First-principles data

Crystal & Space group & Method & Softest optical mode frequency at q = 0 (negative if unstable) [1/cm] \\
\hline
scandium sesquitelluride (Sc2Te3) & P21/m & r2SCAN meta-GGA & 54.42 \\